{"compound": "IrMg3Zn8", "space_group": "R3m", "method": "DFT-r2SCAN", "mean Bader basin volume V_Bader of Mg [Å³]": 6.1, "mean Bader basin volume V_Bader of Ir [Å³]": 25.5, "mean Bader basin volume V_Bader of Zn [Å³]": 16.9}